Calculated properties

Task: estimate the r2SCAN+rVV10 result for the (0001) face of CrVS₄ (#187) (top layer S, then Cr and, on the other side, top layer S, then V).
Answer: avg. surface energy γs 0.18 J m⁻², E_cleav 23.0 meV/Å² and mean direction-averaged surface stress (tensile positive) 0.0 N/m